{"formula": "HfZrO4 (HZO)", "sg": "Pc", "case": "N_O defect, on the O site with 2 Hf + 1 Zr neighbours at a mean 2.11 Å, net spin 1 μB at charge 0 and 0 μB at charge -1, in a metastable form at charge -1", "xc": "r2SCAN meta-GGA", "remark": "one charge is never the lowest (negative U); the host also self-traps holes; such barriers missed their lab check, and real ones can be far lower", "Marcus hole-capture barrier, q = -1 [eV]": 0.04}
{"formula": "CoCl2·HN(CH3)2 reactant complex preceding gas-phase protolysis to Co(N(CH3)2)Cl + HCl", "case": "quartet", "xc": "ωB97M-V//ωB97X-D3(BJ)", "remark": "not checked against measurements", "H_rel (298 K, separated reactants as zero) [kJ/mol]": -132.3}
{"formula": "amorphous Ga2O3", "case": "O atom (bonded to 3 Ga; 2.72 Å from the defect) at an O vacancy (charge 0; the missing O was bonded to 3 Ga; nearest metals Ga at 1.4 Å, Ga at 1.8 Å, Ga at 2.2 Å, Ga at 2.8 Å and Ga at 3.0 Å)", "xc": "r2SCAN meta-GGA", "remark": "not checked against measurements; a learned potential made the glass; with the core hole its sign may differ", "initial-state O 1s core-level binding energy shift relative to the O average in the defect-free film [eV]": 0.31, "initial-state contribution to the O 1s binding energy shift, referenced to the same atom with no defect present [eV]": 0.03}
{"formula": "OH-covered SiO2 (101) surface (α-cristobalite model) with 4.9 (Si-O)3Si-OH groups per nm²", "case": "etch step (*NH)3SiF + HF(g) + NH3(g) → (*NH)2SiF2 + *NH2 + NH3(g) (HF breaking the Si-N back bond, with NH3 as the proton's relay; NH in place of three of the site's O neighbours), 1.63 nm² cell", "xc": "ωB97M-V//r2SCAN+rVV10", "remark": "not checked against measurements", "overall reaction energy, separated reactants to separated products [eV]": -0.52, "reaction energy from the separated reactants to the separated products, at the best site found [eV]": -0.67, "E(adsorbed products) − E(separated reactants) [eV]": -1.06, "E_des(product) [eV]": 0.54}
{"formula": "adsorbate-free β-Si3N4(0001)", "case": "etch step PF3(g) → F (on 1 Si) + PF2 (on 1 N and 1 Si) (PF3 breaking its P-F bond), 1.50 nm² cell", "xc": "r2SCAN+rVV10", "remark": "the saddle covers only a later part of the step; the surface is metastable, as it has a lower form", "transition-state ZPVE relative to that of the separated reactants [eV]": 0.07}
{"formula": "monoclinic hafnium oxide", "sg": "P2_1/c", "case": "Sc_Hf–V_O pair, in its lowest form at each charge", "xc": "r2SCAN meta-GGA", "remark": "not checked against measurements", "relaxation volume ΔV_rel of the -1 charge state, Fermi energy at the valence band edge [Å³]": -0.3, "V_rel (q = -1, EF = CBM) [Å³]": -1.2, "∂E^f/∂ε_biax, (001) plane, tensile ε > 0, q = -1, EF = VBM [meV/%]": -33, "formation energy change per unit tensile strain under [100] uniaxial stress, q = -1, EF at the valence band maximum [meV/%]": -43}
{"formula": "a-InGaZnO4 (6.9 OH/nm²)", "case": "reaction O-H* + SnCl4 → O-SnCl3* + HCl (first ligand exchange), 1.16 nm² cell", "xc": "r2SCAN+rVV10", "remark": "not checked against measurements; one patch of a glass that a learned potential made", "ΔE_ads of the pre-reaction complex (negative when bound) [eV]": -2.13}
{"formula": "restructured form of amorphous Al2O3 with F", "case": "one impact of a neutral 50 eV Ar atom, incident along the normal, aimed at a point 0.1 Å from the highest Al atom, on a line that passes 0.84 Å from F 1.3 Å above the top and 0.10 Å from Al at the top, slab at 0 K", "xc": "r2SCAN molecular dynamics", "remark": "one trajectory, not a mean; a learned potential made the glass", "max. Ar depth relative to the highest host atom (positive below, negative above) [angstrom]": -0.92, "nearest approach of the impinging particle to any aluminum atom [angstrom]": 1.54, "nearest approach of the impinging particle to any fluorine atom [angstrom]": 1.47, "nearest approach of the impinging particle to any oxygen atom [angstrom]": 1.88, "highest single-atom aluminum recoil energy in the target [eV]": 11.52, "highest single-atom oxygen recoil energy in the target [eV]": 4.23}
{"formula": "the aqueous cleavage of the Si-N bond of Si(NHSiH3)2(NH2)-NH2 (a cluster model of silicon nitride) by HF with HCl", "case": "3 further explicit waters, etchant at 1 mol/L, its parts already together, associative path", "xc": "ωB97M-V/C-PCM//B3LYP-D4", "remark": "this method missed its lab check; ωB97M-V's Si-N barriers are far below those from measured etch rates", "effective activation Gibbs energy at 25 °C (maximum rise above the lowest preceding minimum, reactants included) [kJ/mol]": 54.8, "decadic logarithm of the Eyring–Polanyi rate per bond in s⁻¹ at 25 °C with the pre-formed etchant complex at 1 mol dm⁻³": 3.2}
{"formula": "bare Ru(0001)", "case": "surface Ru atom (bonded to 9 Ru, and to Ti of the adsorbate; level with the adsorbate-free surface's top heavy atom) beside intact adsorbed TiI4, coverage 0.99 per nm²", "xc": "PBEsol ΔSCF on r2SCAN+rVV10 geometries", "remark": "its lab check passed, but had no case like this; partly dissociated, with a bond stretched by over 18%; at best metastable, as a reacted form is lower", "Ru 3d5/2 binding energy (referenced to the Fermi level, calibrated to one measured line) [eV]": 279.64, "Ru 3d5/2 relative binding energy (substrate line set to zero) [eV]": -0.35}
{"formula": "gaseous B(CF3)Cl2", "case": "name: dichloro(trifluoromethyl)borane", "xc": "G0W0@ωB97X-D3(BJ)//ωB97X-D3(BJ)", "remark": "not checked against measurements", "negative of the energy of occupied level 12 relative to vacuum, counted from the highest, degenerate levels grouped [eV]": 20.3, "negative of the energy of occupied level 13 relative to vacuum, counted from the highest, degenerate levels grouped [eV]": 20.6, "negative of the energy of occupied level 14 relative to vacuum, counted from the highest, degenerate levels grouped [eV]": 23.9, "negative of the energy of occupied level 15 relative to vacuum, counted from the highest, degenerate levels grouped [eV]": 26.4, "negative of the energy of occupied level 16 relative to vacuum, counted from the highest, degenerate levels grouped [eV]": 27.3, "negative of the energy of occupied level 17 relative to vacuum, counted from the highest, degenerate levels grouped [eV]": 38.3}
{"formula": "clean Si0.5Ge0.5(100)-p(2×2) with buckled dimers", "case": "S atom (bonded to 2 H, and to Si of the surface) of intact adsorbed H2S, coverage 0.82 per nm²", "xc": "r2SCAN+rVV10", "remark": "one random arrangement of the alloy; at best metastable, as a reacted form is lower", "distance from S to its nearest bonded H neighbour [angstrom]": 1.36, "maximum S–H bond length [angstrom]": 1.38, "S(adsorbate)-Si(surface) bond distance [angstrom]": 2.37, "perpendicular height above the outermost heavy atom of the adsorbate-free substrate [angstrom]": 1.4}
{"formula": "Li diffusion along the Σ5 (210)[001] symmetric tilt grain boundary in fcc Rh", "xc": "r2SCAN meta-GGA", "remark": "this method missed its lab check", "activation enthalpy of diffusion in the [001] direction, including any defect formation enthalpy [eV]": 1.37, "activation enthalpy of diffusion in the [1-20] direction, including any defect formation enthalpy [eV]": 1.81, "activation energy in the easiest direction minus the bulk value [eV]": -2.10, "activation energy of the triple product sδD_gb minus that of bulk diffusion (easiest direction) [eV]": -2.31}
{"formula": "reaction IrCp(CO)2* → Ir(cyclo[CCHCHCHCH])(CO)2* + H* on Ir(111) precovered with 5.6 NH per nm²", "case": "1.61 nm² cell", "xc": "RPBE//rev-vdW-DF2", "remark": "the layer rearranges into a lower form than its reference; the layer has a lower arrangement that the search missed; counts from the reactant's rearranged layer; the top may be too high, as its layer is in a higher form than the reactant's; the search may have missed a lower arrangement of the layer", "intrinsic activation energy of the surface step, from the adsorbed reactant [eV]": 1.59}
{"formula": "amorphous 2:3:1 indium-gallium-zinc oxide", "case": "O atom (bonded to 1 In and 2 Ga; to 1 In and 3 Ga without the defect; 2.76 Å from the defect) at interstitial H (charge +1; as a hydroxyl; nearest metals Ga at 2.3 Å, Ga at 2.5 Å, Ga at 2.5 Å, Ga at 2.9 Å and Zn at 3.0 Å)", "xc": "r2SCAN meta-GGA", "remark": "not checked against measurements; a learned potential made the glass; includes a lasting rearrangement of the glass; without the cell's charged background, about 0.2 eV higher per unit of positive charge; with the core hole its sign may differ", "initial-state O 1s core-level binding energy shift relative to the O average in the defect-free film [eV]": 0.24, "initial-state contribution to the O 1s binding energy shift, referenced to the same atom with no defect present [eV]": -0.40}
{"formula": "bare tetragonal SrTiO3(001), SrO-ended", "case": "ordered monolayer of the phosphonic acid C12H27O3P (R-PO(OH)2 → RPO3H* + H*, R = dodecyl, H* on a surface anion), 2.2 molecules per nm², 2 per cell", "xc": "r2SCAN+rVV10 on rev-vdW-DF2 geometries", "remark": "not checked against measurements; protons moved, so the layer isn't quite the equation's product; includes a rearrangement of the surface", "average reaction energy per adsorbate (uncoated surface and gas as reference, negative = favourable) [eV]": -4.44}
{"formula": "amorphous 2:1:3 indium-gallium-zinc oxide", "case": "Zn atom (bonded to 4 O; 3.55 Å from the defect) at an O vacancy with one H 3.6 Å away (charge -1; as H on metal; the missing O was bonded to 1 In, 2 Ga and 1 Zn; the metals nearest to the vacant site are Ga at 1.3 Å, In at 1.7 Å, Zn at 2.7 Å, Ga at 3.1 Å and Zn at 3.3 Å)", "xc": "r2SCAN meta-GGA", "remark": "not checked against measurements; a learned potential made the glass; metals trap two of the electrons, and in HSE06 such forms are almost never as stable as charge +1; without the cell's charged background, about 0.2 eV higher per unit of positive charge; with the core hole its sign may differ", "initial-state Zn 1s core-level binding energy shift relative to the Zn average in the defect-free film [eV]": -0.10, "initial-state contribution to the Zn 1s binding energy shift, referenced to the same atom with no defect present [eV]": -0.01}
{"formula": "Bi_4 on clean ZrN(100)", "case": "lowest form found, unreacted with the surface", "xc": "DFT (PBEsol)", "remark": "the same calculation in r2SCAN+rVV10 missed its lab check; the program warned about an electronic state", "dissociation energy for loss of one atom as an isolated adatom [eV]": 0.17}
{"formula": "4H-silicon carbide", "case": "Fe_Si defect, 4H polytype, hexagonal (h) Si site, charge +2, 2 unpaired electrons", "xc": "HSE06 hybrid DFT", "remark": "from a small supercell, whose images affect the defect strongly", "smallest eigenvalue of the on-site force-constant matrix of Fe [eV/Å²]": 18.7, "middle eigenvalue of the on-site force-constant matrix of Fe [eV/Å²]": 19.1, "Fe self-force constant along the stiffest principal axis [eV/Å²]": 19.1}
{"formula": "gas-phase ion-pair formation e⁻ + MoCl4(thf)2 → MoCl3(thf)2⁺ + Cl⁻ + e⁻", "case": "thf: tetrahydrofuran", "xc": "PBE0-D3(BJ)//ωB97X-D3(BJ)", "remark": "not checked against measurements", "Eth (thermochemical, 0 K) [eV]": 5.64}
{"formula": "an interstitial O2 molecule in amorphous In-Zn oxide (In:Zn = 1:1)", "case": "at a site beside a void where it rests at charge 0 as a triplet O2 molecule, with O bonded to no metal, and O bonded to In at 2.41 Å, In at 2.62 Å", "xc": "r2SCAN meta-GGA", "remark": "a learned potential made the glass; not checked against measurements, and a related check on crystals missed; one site in one model", "trap depth Ec − Et (1-/0) [eV]": 0.54}
{"formula": "Si (silicon)", "case": "As_Si–Se_Si pair, charge 0, spin 1/2, about C3v symmetry, nucleus: Si with 4 Si at 2.36 Å, 4.46 Å from the atom with the most spin, mean of 3 alike", "xc": "HSE06 hybrid DFT", "remark": "probably depends on the cell's size; the isotropic part lacks core polarization", "Fermi-contact hyperfine coupling a for silicon-29 [MHz]": -13.1, "²⁹Si anisotropic hyperfine parameter b (with A∥ = a + 2b) [MHz]": 0.07}
{"formula": "P-4m2 phase of InAlP2 in which magnesium substitutes for 12.5% of the indium atoms (1.4×10²¹ dopants per cm³)", "case": "ordered alloy, periodic array of neutral dopants, at the undoped r2SCAN lattice, no spin-orbit coupling", "xc": "HSE06 on r2SCAN geometries", "remark": "not checked against measurements", "host-core-aligned shift of the valence band maximum (VBM) with doping [eV]": 0.078, "unfolded spectral weight of the valence band maximum [%]": 98, "fraction of the valence band edge state on magnesium [%]": 0.7, "doping-induced conduction band edge shift (aligned at the host cores) [eV]": 0.089, "unfolded spectral weight of the conduction band minimum [%]": 99, "proportion of the CBM wavefunction residing on Mg [%]": 1.2}
{"formula": "GaAs (gallium arsenide)", "case": "O_As–Te_As pair, charge +1, spin 1/2, about C1 symmetry, nucleus: As with 4 Ga at 2.44 to 2.46 Å, 2.46 Å from the atom with the most spin", "xc": "HSE06 hybrid DFT", "remark": "this charge is never the stable one; the isotropic part lacks core polarization; in a test radical the isotropic part was over 25% off the all-electron value", "smallest-magnitude principal value of the ⁷⁵As hyperfine tensor [MHz]": 67.4, "arsenic-75 hyperfine tensor eigenvalue with the middle absolute value [MHz]": 71.7, "largest-magnitude principal value of the ⁷⁵As hyperfine tensor [MHz]": 114}